trigonal Cd2ZnMg3S3Se3 (space group No. 157) was studied in PBEsol+D3(BJ) (remark: doubtful: it includes the strain energy of another functional's geometry), where its enthalpy of mixing ΔH_mix from the P3m1 end members MgCdSSe and MgZnSSe equals -4.821 meV/atom.
Within PBEsol+D3(BJ), Mg3Zn2CdS3Se3 (space group P31m) (remark: doubtful: it includes the strain energy of another functional's geometry) is found to have an enthalpy of mixing ΔH_mix from the P3m1 end members MgCdSSe and MgZnSSe of -5.369 meV/atom.